First-principles data

When an O vacancy with added Cl near the interface of amorphous Al2O3 on amorphous SiO2 (1.2 Å into the amorphous Al2O3 from interface 1) is calculated with HSE (remark: one site in one model; this method missed its lab check), the 27Al isotropic hyperfine interaction at the main spin-bearing atom, charge state 0 is 650.4 MHz.